Calculated properties

Ir2Rh3Mg (C2/m, #12) by r²SCAN => ε′(633 nm) -18, imaginary permittivity ε″ at 633 nm 33
BiP5 (P2_1/m, #11) by r²SCAN => mean Bader charge on bismuth atoms 0.98 e, mean Bader charge on phosphorus atoms -0.20 e
Sn6Mn6Y (P6/mmm, #191) by r²SCAN => distance between the nearest manganese and tin atoms 2.79 Å, distance between the nearest yttrium and tin atoms 3.07 Å
InSeI (P3m1) by r2SCAN+rVV10 => In 5s orbital occupancy per atom 1.0, indium 5s band centre (filled states only, valence band top at zero) -5.34 eV, In 5p orbital occupancy per atom 1.6, Se 4p orbital occupancy per atom 4.5, selenium 4p band centre (filled states only, valence band top at zero) -1.70 eV, I 5p orbital occupancy per atom 5.2